Simulation summary

## freestanding ZrO2 membrane with (111) faces and 6 cation layers, derived from the polar oIII polymorph (Pca2_1), P along [001], 1×2 supercell, 2 each of OH⁻ on the (+) polar surface and H⁺ on the (−) polar surface, Zr-site doping with 2 Y plus 1 O vacancy per 92 Å² supercell, Y in cation layer 1 counted from the (+) surface
PBEsol on r²SCAN+rVV10 geometries results
remark: not checked against measurements
dissolution energy of bixbyite Y2O3 with displaced host cations forming monoclinic ZrO2: -0.949 eV per Y